First-principles data

## α-GaN, boron replacing gallium neighboring scandium replacing gallium (B_Ga–Sc_Ga), charge +1, spin 1/2, about Cs symmetry, nucleus: Ga with 4 N at 1.94 to 1.95 Å, 3.49 Å from the atom with the most spin
r2SCAN on HSE06 geometries results
⁶⁹Ga nuclear quadrupole coupling eQV_zz/h: 1.87 MHz
∫(ρ↑ − ρ↓) dV over the atom's Voronoi cell: -0.002 electrons

## additional lanthanum atom in the amorphous Mo2C matrix, initially placed in the largest voids and relaxed, averaged over sites
RPBE on r2SCAN geometries results
remark: not checked against measurements; a learned potential made the glass
heat of solution relative to bulk La: 1.80 eV

## InP (F-43m), Mn on In's site at the In core of the 90° Shockley partial, Burgers vector 1/6⟨112⟩, line along ⟨110⟩, glide plane (111), core structure: glide set, with the double-period reconstruction, one defect per 16.7 Å of line
DFT (r2SCAN) results
shortest bond length of Mn at the dislocation core in the +1 charge state: 2.38 Å
net atomic charge of Mn at the dislocation core from Löwdin population analysis, charge state +1: 1.08 e
m_Hirshfeld(Mn) at the dislocation core, q = +1: 4.45 μB
separation between the most favourable binding site and the centre of the dislocation core in charge state +1: 3.9 Å
excess Voronoi volume, in the undecorated dislocation core, of the lowest-energy site for defect charge +1: 7.6 %

## As2Se3 (C2/m), interstitial platinum (Pt_i)
r2SCAN+rVV10 with HSE06 band edges results
remark: a lower state may be missing; a further charge may be stable; this method missed its lab check
lowest stable defect charge state: -2 e

## Q³ α-cristobalite SiO2(101) surface (4.9 SiOH nm⁻²), band of the Si-O stretch of O bonded to Si and Sn (mixed with the Sn-O stretch of O bonded to Si and Sn; one mode per cell) at the reacting site after the step O-SiMe3* + Sn(NMe2)4 → O-Sn(NMe2)3* + SiMe3(NMe2) (earlier: SiMe3(NMe2) binds at O-H and loses NMe2 as HNMe2), 1.6 nm² supercell
rev-vdW-DF2 results
remark: not checked against measurements; the product may have lower forms
per-cell infrared absorption intensity for light polarized normal to the surface: 140 km/mol

## monoclinic O2Zr (P21/c), barium replacing zirconium (Ba_Zr), net spin moment: 2 μB for charge +2, 1 μB for charge +1
HISS results
remark: the same atoms are lower as another defect; from an extrapolated curve; such values missed their lab check
relaxation energy in charge state +2, from the equilibrium geometry of charge state +1: 1.40 eV
SHR in charge state +2, from the geometry of charge state +1: 37

## reaction MoH2Cp2* → MoHCp2* + H* on Mo(110) precovered with 6.8 O per nm², 1.75 nm² surface supercell
optB88-vdW//rev-vdW-DF2 results
remark: the same calculation in rev-vdW-DF2 missed its lab check on clean surfaces' barriers; an adsorbate's ring lies on the surface, and has nearly left its metal
energy barrier for the surface reaction from the adsorbed initial state: 0.14 eV

## otherwise hydrogen-saturated 2×1 germanium (001) surface, band of the symmetric Ge-B stretch of BH2 bonded to two Ge (one mode per cell) at the reacting site after the step B2H6(g) → BH3* + BH3(g) (at the two atoms of one dimer (bare Ge and bare Ge)), 2.6 nm² supercell
rev-vdW-DF2 results
remark: the product may have lower forms
bond length averaged over the stretching bonds: 2.206 Å

## β-Si3N4(0001) with 6.0 NH2 and 6.0 NH per nm², reaction N-SiH2(NEt2)* + NH2 → N-SiH2(NEtCHMe)* + NH3 (hydrogen abstraction by a radical; following N-H* + SiH2(NEt2)2 → N-SiH2(NEt2)* + HNEt2; the grafted Si is bonded to one NH of the surface), 1.50 nm² cell
HSE06-D3(BJ)//r2SCAN+rVV10 with a ωB97M-V cluster correction results
remark: not checked against measurements
energy of the separated products relative to the separated reactants: -0.77 eV
reaction energy from isolated reactants to adsorbed products (before desorption): -0.91 eV
desorption energy of the gaseous byproduct: 0.14 eV

## monoclinic HfO2 (P21/c), In on Hf's site next to Y on Hf's site, charge -1, spin 1/2, about C1 symmetry, nucleus: O with 2 Hf at 2.10 to 2.13 Å and 1 In at 2.50 Å, with the most spin
r2SCAN on HSE06 geometries results
remark: this charge is never the stable one; in a test radical the isotropic part was over 25% off the all-electron value
isotropic part of the ¹⁷O hyperfine tensor: -86.3 MHz
¹⁷O anisotropic hfi parameter (A∥ − a)/2: -109 MHz

## α-Al2O3(0001) bearing 15.3 bridging OH per nm² (hydroxylated), reaction O-H* + O-Zn(OH)* → (O)2Zn* + H2O (condensation; following O-H* + ZnMe2 → O-ZnMe* + CH4 and then O-ZnMe* + H2O → O-Zn(OH)* + CH4; the grafted Zn is bonded to one O and two OH of the surface), 1.37 nm² surface cell
r2SCAN+rVV10 results
vacuum-aligned highest occupied eigenvalue of the initial slab: -6.05 eV
slab LUMO energy relative to vacuum before the reaction step: -1.12 eV
Δμz per cell at the TS relative to the surface before reaction (z along the outward normal): 0.47 e Å

## the aqueous cleavage of the Ge-Ge bond of Ge(GeH3)(OH)2-GeH3 (a cluster model of germanium) by OH⁻, 1 further explicit water, etchant at 1 mol/L, associative path
ωB97M-V/SMD//B3LYP-D4 results
remark: this method missed its lab check; with so few waters the barrier may be far off; ωB97M-V's barriers for Ge and SiGe are far above those from measured etch rates
activation free energy at 25 °C (largest rise from the reactants or any earlier minimum): 57.2 kJ mol⁻¹
per-bond log10 TST rate (rate in s⁻¹) for 1 M etchant at T = 25 °C: 2.8
log10 of the dilute-limit bimolecular TST rate constant per bond in M⁻¹ s⁻¹ at 25 °C: 4.1

## Si(100)-(2×1), with one NH2 and one H on each dimer, and every NH2 on the same side of the row, band of the Si-N stretch of NH2 bonded to Si (4 modes per cell) at the reacting site before the step N-H* + HfCl4 → N-HfCl3* + HCl, 1.2 nm² cell
DFT (PBEsol) results
remark: not checked against measurements; rough, from few k-points
IIR per cell (in-plane, x + y): 120 km/mol

## additional titanium atom in the amorphous Ga2O3 matrix, charge state +4, EF at midgap, averaged over the lowest-energy site of each cell
HSE06 on r2SCAN geometries results
remark: not checked against measurements; a learned potential made the glass
E_sol vs. isolated Ti atom: -11.85 eV

## adsorbate-free Ir(111), band of the skeletal bend at CH bonded to two C and Pt (mixed with the skeletal bend at C bonded to three C; the higher in wavenumber of 2 such; one mode per cell) at the reacting site after the step Pt(MeCp)Me3 → Pt(MeCp)Me2* + Me*, 1.0 nm² supercell
rev-vdW-DF2 results
remark: not checked against measurements; other bonds also changed, which the equation doesn't show; the product may have lower forms
per-cell infrared absorption intensity for light polarized normal to the surface: 0.5 km/mol

## initially bare diamond(100), with symmetric dimers (2×1), after adsorbing 7.9 O per nm², removal of one surface atom as CO2(g), 1.01 nm² cell
rev-vdW-DF2//r2SCAN+rVV10 results
remark: not checked against measurements; a rebuilt layer, which a real surface needn't reach; an upper bound; r2SCAN+rVV10's magnetism here may be an artefact
E_removal (easiest site found, any ligands from the surface): 1.34 eV

## h-BN, aluminum replacing boron neighboring a missing nitrogen atom (Al_B–v_N), at the measured lattice, charge 0, spin 1/2, about C2 symmetry, nucleus: N with 3 B at 1.44 to 1.45 Å, 3.78 Å from the atom with the most spin, mean of 2 alike
hybrid DFT (HSE06) results
principal component of A(¹⁴N) with the smallest absolute value: 0.79 MHz
intermediate-magnitude principal value of the ¹⁴N hyperfine tensor: 0.85 MHz
largest-magnitude principal value of the ¹⁴N hyperfine tensor: 1.38 MHz
core-polarization correction to the ¹⁴N Fermi-contact hyperfine coupling: -0.08 MHz

## polar orthorhombic (Pca21) ZrO2 with Lu on 6.25% of the cation sites and compensating vacancies on 1.56% of the O sites, (001) film at -2% biaxial strain, one quasi-random Zr30Lu2O63 cell, lowest unconstrained path found for polarization reversal in 32 formula units
DFT (LDA) results
remark: not checked against measurements
switching barrier Eb: 16.8 meV per formula unit

## NV2 (P-31m), sodium replacing vanadium (Na_V)
DFT (r2SCAN) results
remark: not checked against measurements
solution energy of Na relative to bulk Na and bulk V: 3.42 eV

## a Si dangling bond (backed by three O) near the interface of SiO2 on Si(110), 4.3 Å into the amorphous SiO2 from interface 2, total charge 0, reaction: Si• + H2O → Si-OH + H
r2SCAN+rVV10 results
remark: one path at one site in one model; an end point may not be fully relaxed; not checked against measurements
initial-state energy relative to the isolated neutral dangling bond and gas-phase H2O: -0.33 eV

## gas-phase dissociative ionization e⁻ + SiPhCl2 → SiPhCl⁺ + Cl + 2 e⁻
CCSD(T)//ωB97X-D3(BJ) results
remark: not checked against measurements
0 K thermochemical threshold energy: 11.46 eV

## Cu (Fm-3m), ordered alloy formed by replacing 1 out of every 16 Cu atoms with Zr, charge-neutral Cu15Zr supercell (Fmmm) under uniaxial tensile stress along [110]
DFT (PBEsol) results
remark: not checked against measurements; earlier instabilities weren't tested
ideal tensile strength (ITS, first local maximum in true stress): 3.77 GPa
critical engineering strain εc at peak tensile stress: 6.2 %
ideal tensile strength change (σ_alloy − σ_host)/σ_host: -33.5 %

## surface reaction SiH3Cl(a) → SiH3(a) + Cl(a) on the Si termination of tetragonal WSi2(112) in the presence of 8.0 preadsorbed Cl atoms per nm², 1.24 nm² surface supercell
optB88-vdW//rev-vdW-DF2 results
remark: the same calculation in rev-vdW-DF2 missed its lab check on clean surfaces' barriers; the layer has a lower arrangement that the search missed; the surface itself rearranges; may include a further rebuilding of the surface
transition-state level on the energy profile, with the gas-phase reactant as zero: 1.86 eV
coverage-induced shift of the transition-state energy from its clean-surface value, both relative to the gas phase: 1.92 eV

## reaction Ru(C2H5)Cp(CO)2* → RuCp(CO)2* + C2H5* on Ru(10-15) precovered with 1.8 (Cp) per nm², 1.69 nm² surface supercell
optB88-vdW//rev-vdW-DF2 results
remark: the same calculation in rev-vdW-DF2 missed its lab check on clean surfaces' barriers; the barrier may be far too high, as the path may not begin at the reactant's lowest pose; it binds differently on the clean surface
coverage-induced shift of the transition-state energy from its clean-surface value, both relative to the gas phase: 0.22 eV

## gaseous Rh(allyl)(CO)3, name: (allyl)tricarbonylrhodium
G0W0@ωB97X-D3(BJ)//ωB97X-D3(BJ) results
remark: not checked against measurements
binding energy of occupied level 1 counted down from the HOMO, degenerate levels counted once: 7.9 eV
binding energy of occupied level 2 counted down from the HOMO, degenerate levels counted once: 8.9 eV
binding energy of occupied level 3 counted down from the HOMO, degenerate levels counted once: 9.0 eV
binding energy of occupied level 4 counted down from the HOMO, degenerate levels counted once: 10.0 eV
binding energy of occupied level 5 counted down from the HOMO, degenerate levels counted once: 10.2 eV
binding energy of occupied level 6 counted down from the HOMO, degenerate levels counted once: 11.6 eV

## bare Pt(111), O atom (bonded to Mo, and to Pt of the surface) of intact adsorbed MoO2Cl2, coverage 0.94 per nm²
PBEsol ΔSCF on r2SCAN+rVV10 geometries results
remark: its lab check passed, but had no case like this; partly dissociated, with a bond stretched by over 18%
O 1s BE (vs. EF, one-point calibration to experiment): 530.00 eV

## reaction Co(EtCp)2* → Co(EtCp)* + (EtCp)* on Co/Si-terminated CoSi2(110)
r2SCAN+rVV10//rev-vdW-DF2 results
remark: this method puts whole depositions too far uphill
ΔEr (each adsorbed species calculated separately): -1.85 eV

## a bilayer of ZrSSe (Se-Zr-S from the bottom) on ZrSe2 in AbC BaC stacking, sites lettered from the bottom, anions in capitals, strained to a common lattice
optB86b-vdW results
remark: not checked against measurements; sensitive to the choice of valence shells
E − E(AbC AcB): 2.30 meV per unit cell
interlayer distance between facing atomic planes: 3.078 Å

## stibnite Sb2S3 (Pnma), Li on Sb's site, on the 4c site with 6 S neighbours at a mean 2.84 Å
DD-RSH-CAM results
remark: a further charge may be stable; a lower state may be missing
highest thermodynamically stable charge state: 0.00 e
lowest stable defect charge state: -2 e

## the reaction Si3H8* + I* → SiH3SiH2SiH2* + HI* on Si-terminated hexagonal MoSi2(10-11)
rev-vdW-DF2 results
remark: not checked against measurements; the surface itself rearranges; a bond is so stretched that an adsorbate may be little more than its pieces
ΔEr (each adsorbed species calculated separately): 0.46 eV

## SiH3CH3 adsorbed on Ru/Si-terminated CsCl-type RuSi(110) precovered with 8.2 CH3 per nm², 0.97 nm² surface supercell
RPBE//rev-vdW-DF2 results
remark: the same calculation in rev-vdW-DF2 missed its lab check on clean surfaces; the surface itself rearranges; the layer rearranges into a higher form than its reference, and a lower one may exist; it may split as it lands
adsorption energy relative to that on the clean surface (positive = destabilized): 1.82 eV

## Al7GaN8 (Cm), potassium replacing gallium (K_Ga), atomically ordered alloy
hybrid DFT (HSE06) results
remark: a further charge may be stable
highest thermodynamically stable charge state: 2 e
lowest stable defect charge state: -2 e